| compound | symmetry | system | theory | result |
|---|---|---|---|---|
| CaYSeS | R3m | neutral yttrium self-interstitial (Y(i)), calculated in a cell of 28 atoms | r2SCAN+D3(BJ)-ATM+SOC | density of states within about 0.4 eV of the Fermi level 0.329 states/eV per atom |
| beryllium hydride (BeH2) | I-42d | (110) surface, film thickness 13.9 Å | PET-OMat-S (machine-learned potential) | surface energy 0.91 J/m2 |